| Formula | Case | Functional | Remark | Result |
|---|---|---|---|---|
| Ce-doped polar orthorhombic HfO2 (Pca2₁) with Ce on 6.25% of cation sites | (111) film, +1% epitaxial strain, one Hf30Ce2O64 SQS supercell | r²SCAN+rVV10 | not checked against measurements | mean strain-clamped static permittivity, electronic plus ionic 23.1; ε⊥ (static, normal to the film plane, fixed strain) 22.4; one third of the trace of the optical dielectric tensor 4.87; clamped static relative permittivity along a (long axis) 20.3; static dielectric constant along b at fixed strain 25.1; εcc(0) at fixed strain, c being the polar axis 24.0 |
| free-standing (010) slab of polar orthorhombic (Pca21) HfO2 with 8 cation layers | c as the polar axis, unpassivated | HSE06 on r²SCAN+rVV10 geometries | not checked against measurements; the k-mesh can miss a band edge | electron affinity from the bulk CBM, averaged over both surfaces 2.39 eV |
| hydrogen-passivated silicon (001) surface with 2×1 periodicity | reaction SiHCl3(g) + H* → SiHCl2* + HCl(g) (exchange with a surface group; the two bonds swap partners) at a surface Ge atom next to Ge, 2.36 nm² surface cell | r²SCAN+rVV10 | - | d_Si-Ge (new bond, final state) 2.37 angstrom |
| the reaction AlFI3* → AlFI2* + I* on Al/Ir-terminated IrAl(110) | - | harmonic transition-state theory on r²SCAN+rVV10//rev-vdW-DF2 | the same calculation in rev-vdW-DF2 missed its lab check on barriers; the saddle has no imaginary mode on a rigid slab; the barrier may be too low, as DFT didn't follow the whole path | 300 °C reverse rate constant per site at unit coverages, log10(k/s⁻¹) 7.3 |
| aqueous cleavage of the Ge-S bond of Ge(OH)3-SGeH3 (a cluster model of sulfur-passivated germanium) by H3PO4 | extra explicit waters: 3, etchant: 1 M, mechanism: associative | ωB97M-V/SMD//B3LYP-D4 | this method missed its lab check | gas-phase electronic component of the free-energy barrier at 25 °C -56.6 kJ/mol; continuum solvation contribution to ΔG‡ at 25 °C 77.2 kJ/mol; zero-point energy contribution to the Gibbs free energy of activation at 25 °C 2.8 kJ/mol; thermal enthalpy contribution to ΔG‡ at 25 °C -4.5 kJ/mol; entropic component of the activation free energy (−TΔS, 25 °C) 66.4 kJ/mol |
| pristine AlN (10-10) facet | F atom (in CF; bonded to C) of reacted CF2 (split into CF (on Al and N) and F (on Al)), adsorbed at an areal density of 1.08/nm² | HSE06 ΔSCF on r²SCAN+rVV10 geometries | not checked against measurements; other products may be lower | F 1s BE shift (reference: F attached to C in CF2 vapor) -4.55 eV |
| the gas-phase dissociation AlH3(C2H4) → AlH3 + C2H4 | - | PBE0-D3(BJ)//ωB97X-D3(BJ) | not checked against measurements | energy required to break the bond at T = 0 K 0.50 eV |
| clean W(110) | full inhibitor layer of hexafluoroacetylacetone (enol) (bound by Hhfac → C5HO2F6* + ½ H2), 1.48 nm² surface unit cell, packing density 2.0 molecules/nm² | r²SCAN+rVV10 | - | mean O–W bond distance between adsorbate and surface 2.13 angstrom; mean C–W bond distance between adsorbate and surface 2.33 angstrom; mean F–W bond distance between adsorbate and surface 2.45 angstrom; mean Q_Bader of a molecule's largest adsorbed fragment -2.18 e; supercell dipole moment change from the uninhibited surface, positive when the positive end points to the vacuum -0.23 e Å |
| amorphous In-Ga-Zn oxide (In:Ga:Zn = 2:1:2) | O atom (bonded to 3 In and 1 Zn; 3.08 Å from the defect) at interstitial H (charge -1; as H on metal; nearest metals In at 1.9 Å, In at 2.0 Å, Zn at 3.1 Å, Zn at 3.3 Å and Zn at 3.5 Å) | DFT (r2SCAN) | such values missed their lab check; a learned potential made the glass; usually not the lowest form at this charge; includes a lasting rearrangement of the glass | ¹⁷O quadrupolar coupling constant C_Q -1.71 MHz; ηQ 0.50 |
| CCCC* on Mo(110) | - | RPBE//rev-vdW-DF2 | the same calculation in rev-vdW-DF2 missed its lab check | E_form using CH4 gas and H2 gas as references 5.38 eV |
| OsO4 on the bare copper (111) surface | 1.14 intact molecules per nm² | r²SCAN+rVV10 | this method missed its lab check | adsorption energy, defined as E(adsorbate/surface) − E(surface) − E(free adsorbate) -1.51 eV |
| interstitial oxygen in amorphous indium gallium zinc oxide (In:Ga:Zn = 5:1:3) | at a site where it rests at charge 0 as a peroxide ion, with O bonded to Ga at 1.87 Å, In at 2.20 Å, and O bonded to Zn at 1.98 Å, Zn at 2.07 Å, Fermi level at the conduction band minimum, against ½O2 | HISS | a learned potential made the glass; not checked against measurements, and a related check on crystals missed; a single hole may be bound too weakly; one site in one model | E_f (q = -1) 0.43 eV |